1. Be3CdHg3S7 (R3m, #160): PBEsol (remark: doubtful: the gap is so narrow that the bands may be inverted) electron effective mass 0.09 m_e